Calculated properties

Crystal  Space group  Method  Real part ε_1 of the complex permittivity for 633 nm light  Absorptive part ε_2 of the complex permittivity for 633 nm light
AuCuCa4N2  No. 38  r2SCAN  0.67  13
Al2InMg8  No. 44  r2SCAN  -32  31
Rh2MoW  No. 25  r2SCAN  8.4  28
AlSc  No. 55  r2SCAN  -0.16  23
MgPd4Sb2  P4/mmm  r2SCAN  -3.6  3.8
Zn3AuRhNiZr3  No. 174  r2SCAN  3.8  28
Ag4LaCa  No. 216  r2SCAN  -9.7  11
B2 AgSc  No. 221  r2SCAN  -1.9  6.1
Sc2RhAl  P4/mmm  r2SCAN  0.34  18
AuRhSnSe3  Cmcm  r2SCAN  5.8  18
GaRh6Sc5  No. 71  r2SCAN  -4.2  13
Cu2Pd5Mg  No. 139  r2SCAN  -9.3  15
Sr3Rh8B6  Fmmm  r2SCAN  2.2  17
GaInPd2Sr  No. 129  r2SCAN  -13  9.7
Sc6C2O3N  No. 12  r2SCAN  6.2  2.0
ZnFe4V  No. 216  r2SCAN  1.9  25
Ga2Rh3Mg  No. 191  r2SCAN  -9.8  15
Zn3Cu2Sr4  No. 12  r2SCAN  -8.4  9.0
IrMg4Sr  No. 51  r2SCAN  -8.4  11
Ga3IrEu2  No. 194  r2SCAN  3.5  18
Pd2MnIn  P4/mmm  r2SCAN  -2.0  10
Zn2Au3Li3  No. 71  r2SCAN  -17  13
Ni3Sn4  R-3m  r2SCAN  2.2  22
Y3Mg3Ir2Cu  P-62m  r2SCAN  -6.2  18